crystal  symmetry  case  theory  remark  result  measured
trigonal Mg$_2$Cd$_3$HgTe$_6$  P3m1, trigonal  -  r2SCAN  -  electron effective mass 0.10 m_e  -
tetragonal Zr$_2$Pd  I4/mmm, tetragonal  in the unit cell of Ti$_2$Pd  r2SCAN  -  density of states within about 0.2 eV of the Fermi level 0.546 states/eV per atom; mean Fermi velocity 4.954 10⁵ m/s  -
cubic Li$_7$AgO$_4$  P$\bar{4}$3m, cubic  -  PBEsol  -  calculated band gap 2.44 eV  -
TiNiSb  P4/nmm  -  PBEsol  -  density of states within about 0.2 eV of the Fermi level 0.669 states/eV per atom; shear modulus (Hill average) 44.87 GPa; Young's modulus (Hill average) 121.4 GPa; elastic constant C11 187.0 GPa; elastic constant C12 88.23 GPa; elastic constant C13 117.2 GPa  -
monoclinic In$_3$S$_2$  C2/m, monoclinic  -  PBEsol  -  volume 23.8 Å³/atom  -
InP  P4/nmm  -  r²SCAN+rVV10  doubtful  density of states within about 0.2 eV of the Fermi level 0.357 states/eV per atom; mean Fermi velocity 3.323 10⁵ m/s  -
Li2BaSrSb2  P-3m1  -  PBEsol  -  hole mass (harmonic mean over directions) 0.168 m_e; shear modulus (Hill average) 26.39 GPa; Young's modulus (Hill average) 63.00 GPa; elastic constant C11 78.31 GPa; elastic constant C12 13.68 GPa  -
trigonal ordered MgSe$_{0.5}$Te$_{0.5}$  P3m1, trigonal  6 GPa  BLYP  -  calculated band gap 2.15 eV  -
Ba2SrPbS4  P2/m  on the lattice of Ba2SrPbSe4  r2SCAN  -  lowest optical phonon at the zone centre (negative if imaginary) -41.21 cm⁻¹; mean electronic relative permittivity 5.233; long-wavelength refractive index (mean over directions) 2.288  -
tetragonal NaCuC$_2$  P4/mmm, tetragonal  +1% equibiaxial strain in (110)  r²SCANh  -  calculated band gap 1.80 eV  -
orthorhombic K$_2$InLiTeSe  I2$_1$2$_1$2$_1$, orthorhombic  -  PBEsol  -  volume 30.8 Å³/atom  -
monoclinic NbMnTe$_4$  P2/m, monoclinic  -  vdW-DF-cx  -  density of states within about 0.2 eV of the Fermi level 0.575 states/eV per atom; spin polarisation near the Fermi level 21.55 %; largest spin moment on one atom 3.623 μB  -
cubic NbCo$_2$Zn  Fm$\bar{3}$m, cubic  -  r2SCAN  -  magnetic moment 0.27 μB/atom  -
orthorhombic AlCu  Cmmm, orthorhombic  -  PBEsol  -  lattice constant a 4.968 Å; lattice constant b 8.627 Å; lattice constant c 4.142 Å; density 5.081 g/cm³; mean distance to the nearest neighbour 2.496 Å; mean distance from Cu to its 10 nearest neighbours 2.500 Å  AlCu (body-centered orthorhombic): density = 5.13 g/cm³
orthorhombic ordered ZnSe$_{0.5}$Te$_{0.5}$  Pmn2$_1$, orthorhombic  -  HSE06  -  calculated band gap 1.96 eV  ZnSe0.5Te0.5 (alloy, F-43m): band gap = 2.3 eV
orthorhombic GaAl$_3$AsSb$_3$  Amm2, orthorhombic  2 GPa  PET-OMAD-S (machine-learned potential)  -  lowest optical phonon at the zone centre (negative if imaginary) 41.34 cm⁻¹  -